Simulation summary

SmAlO₃ in R3̄c
functional: r2SCAN meta-GGA
crystallographic density Dx: 7.21 g/cm^3
energy relative to competing phases: -36 meV per atom
lab value: SmAlO3 (tetragonal): density 7.153 g/cm³ (X-ray density, X-ray powder diffraction)

SrH₂S₄ in P1̄
functional: rev-vdW-DF2
crystallographic density Dx: 2.57 g/cm^3
energy relative to competing phases: 84 meV per atom

H₂SiCO in Pnma
functional: G₀W₀@r²SCAN
offset of the lowest direct bandgap above the fundamental bandgap in one-shot GW before excitonic corrections: 0.00 eV

CaTa₈C₈ in Cmmm
functional: r2SCAN meta-GGA
crystallographic density Dx: 11.21 g/cm^3
energy relative to competing phases: 145 meV per atom
E_coh per atom: 7.96 eV atom⁻¹
DOS at the Fermi level: 0.32 per eV per atom